Calculated properties

Co5 Ru11 (P4/mmm) / r²SCAN / lowest formation energy of an AB + BA antisite defect pair -0.28 eV